Simulation summary

| Compound | Method | Remark | Result |
|---|---|---|---|
| pseudomorphic Re on Pt(110) | rev-vdW-DF2 | the same calculation in r2SCAN+rVV10 missed its lab check on wetting | film growth energy per atom for ML 1 with unstrained bulk metal as the reference (negative sign = wetting) 0.84 eV; energy per atom to add ML 2, referenced to strain-free bulk metal 0.00 eV; energy per atom to add ML 3, referenced to strain-free bulk metal -0.24 eV; formation energy of the first monolayer per unit area, from the bulk metal and the bare substrate 1.21 J/m^2; Eb(1 ML) = (E_slab + N E_atom − EML/slab)/N 7.25 eV; energy change per atom on swapping the first monolayer with the substrate's outermost layer -0.97 eV |
| pseudomorphically strained Os thin film on an adsorbate-free ZrN(100) substrate | RPBE | the same calculation in r2SCAN+rVV10 missed its lab check on wetting | film growth energy per atom for ML 1 with unstrained bulk metal as the reference (negative sign = wetting) 2.46 eV; energy per atom to add ML 2, referenced to strain-free bulk metal 0.14 eV; energy per atom to add ML 3, referenced to strain-free bulk metal 0.58 eV; formation energy of the first monolayer per unit area, from the bulk metal and the bare substrate 3.76 J/m^2; Eb(1 ML) = (E_slab + N E_atom − EML/slab)/N 5.14 eV |
| Al grown pseudomorphically on Ir(110) | rev-vdW-DF2 | the same calculation in r2SCAN+rVV10 missed its lab check on wetting | film growth energy per atom for ML 1 with unstrained bulk metal as the reference (negative sign = wetting) -2.17 eV; energy per atom to add ML 2, referenced to strain-free bulk metal -0.21 eV; energy per atom to add ML 3, referenced to strain-free bulk metal -0.22 eV; formation energy of the first monolayer per unit area, from the bulk metal and the bare substrate -3.30 J/m^2; Eb(1 ML) = (E_slab + N E_atom − EML/slab)/N 5.52 eV; energy change per atom on swapping the first monolayer with the substrate's outermost layer 0.58 eV |
| Au grown pseudomorphically on Ir(110) | RPBE | the same calculation in r2SCAN+rVV10 missed its lab check on wetting | film growth energy per atom for ML 1 with unstrained bulk metal as the reference (negative sign = wetting) -0.60 eV; energy per atom to add ML 2, referenced to strain-free bulk metal 0.00 eV; energy per atom to add ML 3, referenced to strain-free bulk metal 0.00 eV; formation energy of the first monolayer per unit area, from the bulk metal and the bare substrate -0.90 J/m^2; Eb(1 ML) = (E_slab + N E_atom − EML/slab)/N 3.06 eV; energy change per atom on swapping the first monolayer with the substrate's outermost layer 1.78 eV |
| V grown pseudomorphically on Pt(100) | DFT (PBEsol) | the same calculation in r2SCAN+rVV10 missed its lab check on wetting | film growth energy per atom for ML 1 with unstrained bulk metal as the reference (negative sign = wetting) -0.10 eV; formation energy of the first monolayer per unit area, from the bulk metal and the bare substrate -0.21 J/m^2; energy change per atom on swapping the first monolayer with the substrate's outermost layer -1.80 eV |
| pseudomorphic Co on the bare Ti-face of TiN(111) | r2SCAN+rVV10 | this method missed its lab check on wetting; the slab's magnetism may be an artefact; the reference is hcp Co, though this method puts fcc lower | film growth energy per atom for ML 1 with unstrained bulk metal as the reference (negative sign = wetting) 0.16 eV; energy per atom to add ML 2, referenced to strain-free bulk metal 0.51 eV; energy per atom to add ML 3, referenced to strain-free bulk metal 0.49 eV; formation energy of the first monolayer per unit area, from the bulk metal and the bare substrate 0.33 J/m^2 |
| pseudomorphic Ir on the bare Ti-face of TiN(111) | DFT (PBEsol) | the same calculation in r2SCAN+rVV10 missed its lab check on wetting; the slab's magnetism may be an artefact | film growth energy per atom for ML 1 with unstrained bulk metal as the reference (negative sign = wetting) -0.64 eV; energy per atom to add ML 2, referenced to strain-free bulk metal 1.16 eV; energy per atom to add ML 3, referenced to strain-free bulk metal 0.40 eV; formation energy of the first monolayer per unit area, from the bulk metal and the bare substrate -1.33 J/m^2; Eb(1 ML) = (E_slab + N E_atom − EML/slab)/N 9.02 eV |
| pseudomorphically strained Ir thin film on an adsorbate-free MgO(100) substrate | r2SCAN+rVV10 | this method missed its lab check on wetting | film growth energy per atom for ML 1 with unstrained bulk metal as the reference (negative sign = wetting) 3.38 eV; energy per atom to add ML 2, referenced to strain-free bulk metal -0.13 eV; energy per atom to add ML 3, referenced to strain-free bulk metal 0.40 eV; formation energy of the first monolayer per unit area, from the bulk metal and the bare substrate 6.16 J/m^2; Eb(1 ML) = (E_slab + N E_atom − EML/slab)/N 4.19 eV |
| pseudomorphically strained Ru thin film on an adsorbate-free MgO(100) substrate | r2SCAN+rVV10 | this method missed its lab check on wetting | film growth energy per atom for ML 1 with unstrained bulk metal as the reference (negative sign = wetting) 3.12 eV; energy per atom to add ML 2, referenced to strain-free bulk metal -0.38 eV; energy per atom to add ML 3, referenced to strain-free bulk metal 0.81 eV; formation energy of the first monolayer per unit area, from the bulk metal and the bare substrate 5.68 J/m^2; Eb(1 ML) = (E_slab + N E_atom − EML/slab)/N 3.55 eV |
| V grown pseudomorphically on Re(0001) | RPBE | the same calculation in r2SCAN+rVV10 missed its lab check on wetting | film growth energy per atom for ML 1 with unstrained bulk metal as the reference (negative sign = wetting) 0.06 eV; energy per atom to add ML 2, referenced to strain-free bulk metal -0.05 eV; energy per atom to add ML 3, referenced to strain-free bulk metal 0.09 eV; formation energy of the first monolayer per unit area, from the bulk metal and the bare substrate 0.15 J/m^2; Eb(1 ML) = (E_slab + N E_atom − EML/slab)/N 4.77 eV; energy change per atom on swapping the first monolayer with the substrate's outermost layer -0.13 eV |
| Rh grown pseudomorphically on Ag(111) | RPBE | the same calculation in r2SCAN+rVV10 missed its lab check on wetting | film growth energy per atom for ML 1 with unstrained bulk metal as the reference (negative sign = wetting) 1.10 eV; energy per atom to add ML 2, referenced to strain-free bulk metal 0.11 eV; energy per atom to add ML 3, referenced to strain-free bulk metal 0.22 eV; formation energy of the first monolayer per unit area, from the bulk metal and the bare substrate 2.29 J/m^2; Eb(1 ML) = (E_slab + N E_atom − EML/slab)/N 3.89 eV; energy change per atom on swapping the first monolayer with the substrate's outermost layer -0.42 eV |
| pseudomorphic Cu on Ir(110) | r2SCAN+rVV10 | this method missed its lab check on wetting | film growth energy per atom for ML 1 with unstrained bulk metal as the reference (negative sign = wetting) -0.64 eV; energy per atom to add ML 2, referenced to strain-free bulk metal -0.02 eV; energy per atom to add ML 3, referenced to strain-free bulk metal 0.12 eV; formation energy of the first monolayer per unit area, from the bulk metal and the bare substrate -0.98 J/m^2; Eb(1 ML) = (E_slab + N E_atom − EML/slab)/N 4.77 eV; energy change per atom on swapping the first monolayer with the substrate's outermost layer 1.00 eV |
| pseudomorphic Rh on W(100) | rev-vdW-DF2 | the same calculation in r2SCAN+rVV10 missed its lab check on wetting | film growth energy per atom for ML 1 with unstrained bulk metal as the reference (negative sign = wetting) -1.20 eV; energy per atom to add ML 2, referenced to strain-free bulk metal 0.35 eV; energy per atom to add ML 3, referenced to strain-free bulk metal 0.28 eV; formation energy of the first monolayer per unit area, from the bulk metal and the bare substrate -1.91 J/m^2; Eb(1 ML) = (E_slab + N E_atom − EML/slab)/N 7.31 eV; energy change per atom on swapping the first monolayer with the substrate's outermost layer 1.69 eV |
| Co grown pseudomorphically on Au(111) | rev-vdW-DF2 | the same calculation in r2SCAN+rVV10 missed its lab check on wetting | film growth energy per atom for ML 1 with unstrained bulk metal as the reference (negative sign = wetting) 1.38 eV; energy per atom to add ML 2, referenced to strain-free bulk metal 0.10 eV; energy per atom to add ML 3, referenced to strain-free bulk metal 0.50 eV; formation energy of the first monolayer per unit area, from the bulk metal and the bare substrate 2.99 J/m^2; Eb(1 ML) = (E_slab + N E_atom − EML/slab)/N 3.79 eV; energy change per atom on swapping the first monolayer with the substrate's outermost layer -0.66 eV |
| pseudomorphic W on TiN(111), with a full layer of O in the places of the next N | DFT (PBEsol) | the same calculation in r2SCAN+rVV10 missed its lab check on wetting; an idealized termination | film growth energy per atom for ML 1 with unstrained bulk metal as the reference (negative sign = wetting) 2.58 eV; energy per atom to add ML 2, referenced to strain-free bulk metal -0.01 eV; energy per atom to add ML 3, referenced to strain-free bulk metal 0.68 eV; formation energy of the first monolayer per unit area, from the bulk metal and the bare substrate 5.34 J/m^2; Eb(1 ML) = (E_slab + N E_atom − EML/slab)/N 6.57 eV |
| pseudomorphic Pd on Al(111) | rev-vdW-DF2 | the same calculation in r2SCAN+rVV10 missed its lab check on wetting | film growth energy per atom for ML 1 with unstrained bulk metal as the reference (negative sign = wetting) -0.74 eV; energy per atom to add ML 2, referenced to strain-free bulk metal 0.11 eV; energy per atom to add ML 3, referenced to strain-free bulk metal 0.10 eV; formation energy of the first monolayer per unit area, from the bulk metal and the bare substrate -1.67 J/m^2; Eb(1 ML) = (E_slab + N E_atom − EML/slab)/N 4.76 eV; energy change per atom on swapping the first monolayer with the substrate's outermost layer -0.58 eV |
| pseudomorphically strained Nb thin film on an adsorbate-free ZrN(100) substrate | DFT (PBEsol) | the same calculation in r2SCAN+rVV10 missed its lab check on wetting | film growth energy per atom for ML 1 with unstrained bulk metal as the reference (negative sign = wetting) 1.18 eV; energy per atom to add ML 2, referenced to strain-free bulk metal -0.27 eV; energy per atom to add ML 3, referenced to strain-free bulk metal -0.32 eV; formation energy of the first monolayer per unit area, from the bulk metal and the bare substrate 1.80 J/m^2 |
| pseudomorphic Cu on fcc Co(110) | DFT (PBEsol) | the same calculation in r2SCAN+rVV10 missed its lab check on wetting | film growth energy per atom for ML 1 with unstrained bulk metal as the reference (negative sign = wetting) -0.20 eV; energy per atom to add ML 2, referenced to strain-free bulk metal -0.04 eV; energy per atom to add ML 3, referenced to strain-free bulk metal -0.03 eV; formation energy of the first monolayer per unit area, from the bulk metal and the bare substrate -0.38 J/m^2; Eb(1 ML) = (E_slab + N E_atom − EML/slab)/N 4.28 eV |
| Ta grown pseudomorphically on Re(0001) | rev-vdW-DF2 | the same calculation in r2SCAN+rVV10 missed its lab check on wetting | film growth energy per atom for ML 1 with unstrained bulk metal as the reference (negative sign = wetting) 0.15 eV; energy per atom to add ML 2, referenced to strain-free bulk metal 0.21 eV; energy per atom to add ML 3, referenced to strain-free bulk metal 0.27 eV; formation energy of the first monolayer per unit area, from the bulk metal and the bare substrate 0.35 J/m^2; Eb(1 ML) = (E_slab + N E_atom − EML/slab)/N 8.11 eV; energy change per atom on swapping the first monolayer with the substrate's outermost layer 0.22 eV |
| Ta grown pseudomorphically on Pt(100) | r2SCAN+rVV10 | this method missed its lab check on wetting | film growth energy per atom for ML 1 with unstrained bulk metal as the reference (negative sign = wetting) -0.30 eV; formation energy of the first monolayer per unit area, from the bulk metal and the bare substrate -0.61 J/m^2; Eb(1 ML) = (E_slab + N E_atom − EML/slab)/N 8.60 eV; energy change per atom on swapping the first monolayer with the substrate's outermost layer -1.86 eV |
| Re grown pseudomorphically on Au(100) | DFT (PBEsol) | the same calculation in r2SCAN+rVV10 missed its lab check on wetting | film growth energy per atom for ML 1 with unstrained bulk metal as the reference (negative sign = wetting) 2.66 eV; energy per atom to add ML 2, referenced to strain-free bulk metal -0.83 eV; energy per atom to add ML 3, referenced to strain-free bulk metal 0.66 eV; formation energy of the first monolayer per unit area, from the bulk metal and the bare substrate 5.11 J/m^2; Eb(1 ML) = (E_slab + N E_atom − EML/slab)/N 6.13 eV; energy change per atom on swapping the first monolayer with the substrate's outermost layer -1.24 eV |
| Re grown pseudomorphically on clean θ-TaN(0001) with Ta termination | r2SCAN+rVV10 | this method missed its lab check on wetting; the slab's magnetism may be an artefact | film growth energy per atom for ML 1 with unstrained bulk metal as the reference (negative sign = wetting) 0.25 eV; energy per atom to add ML 2, referenced to strain-free bulk metal -0.02 eV; energy per atom to add ML 3, referenced to strain-free bulk metal 0.32 eV; formation energy of the first monolayer per unit area, from the bulk metal and the bare substrate 0.53 J/m^2; Eb(1 ML) = (E_slab + N E_atom − EML/slab)/N 7.71 eV |
| Os grown pseudomorphically on Ta(100) | DFT (PBEsol) | the same calculation in r2SCAN+rVV10 missed its lab check on wetting | film growth energy per atom for ML 1 with unstrained bulk metal as the reference (negative sign = wetting) -0.22 eV; energy per atom to add ML 2, referenced to strain-free bulk metal 1.06 eV; energy per atom to add ML 3, referenced to strain-free bulk metal 0.99 eV; formation energy of the first monolayer per unit area, from the bulk metal and the bare substrate -0.33 J/m^2; Eb(1 ML) = (E_slab + N E_atom − EML/slab)/N 9.68 eV; energy change per atom on swapping the first monolayer with the substrate's outermost layer -0.05 eV |
| Ru grown pseudomorphically on V(110) | rev-vdW-DF2 | the same calculation in r2SCAN+rVV10 missed its lab check on wetting | film growth energy per atom for ML 1 with unstrained bulk metal as the reference (negative sign = wetting) -0.24 eV; energy per atom to add ML 2, referenced to strain-free bulk metal 0.60 eV; energy per atom to add ML 3, referenced to strain-free bulk metal 0.29 eV; formation energy of the first monolayer per unit area, from the bulk metal and the bare substrate -0.62 J/m^2; Eb(1 ML) = (E_slab + N E_atom − EML/slab)/N 7.40 eV; energy change per atom on swapping the first monolayer with the substrate's outermost layer 0.15 eV |